CaBi4O9 [Cmc21, #36], (100)-oriented surface by DFT-r2SCAN => surface energy 0.82 J/m2
Y4IrTe [Pnma], (101) surface by DFT-r2SCAN => surface energy 0.84 J/m2